Computed values

Cr6PdRh (Pm-3) | DFT (r2SCAN) | density of states within about 0.4 eV of the Fermi energy 1.251 states/eV per atom
Mg<sub>4</sub>Pt<sub>2</sub>Ga<sub>3</sub> (C2/m, no. 12), (110) surface, film thickness 8.1 Å | DFT (r2SCAN) | mean nearest-neighbour distance 2.577 Å | distance between the top and bottom atomic planes of the slab 7.496 Å | smallest interatomic separation 2.440 Å
YVGe (P4/nmm) | HSEsol | density of states within about 0.2 eV of the Fermi energy 0.367 states/eV per atom | spin polarisation in the vicinity of the Fermi level 53.78 % | largest atomic spin magnetic moment 0.252 μ_B
ordered Ga<sub>0.6</sub>Al<sub>0.4</sub>P (C2, no. 5), Sn substitutional on P (Sn<sub>P</sub>) (site 3 of 3), substituted fraction x = 1/15 | DFT (r2SCAN) | unit-cell edge length a 12.33 Å | b 5.489 Å | unit-cell edge length c 8.717 Å | mean dopant-site bond length (CN = 4) 2.568 Å | atomic volume change ΔΩ/Ω<sub>0</sub> 2.554 %
TaNb<sub>2</sub>MoC<sub>2</sub> (P3m1, no. 156), B substitutional on C (B<sub>C</sub>) (next to 6 Nb), substituted fraction x = 1/8 | PET-MAD-S 1.6 (machine-learned potential) | substitution energy 0.37 eV
MgCu<sub>2</sub>SiS<sub>4</sub> (Pmn2<sub>1</sub>, no. 31), Re substitutional on Cu (Re<sub>Cu</sub>), substituted fraction x = 1/8 | MS2 | total magnetization of the cell 2 μ_B
ordered Ba<sub>0.5</sub>Sr<sub>0.5</sub>AgZn (P-3m1, no. 164), (11-20) surface, film thickness 6.9 Å | DFT (r2SCAN) | E<sub>vac</sub> − E<sub>F</sub> 2.93 eV
ZnAl (P4/mmm, no. 123), (110) surface, film thickness 11.9 Å | DFT (PBEsol) | density of states within about 0.2 eV of the Fermi energy 0.384 states/eV per atom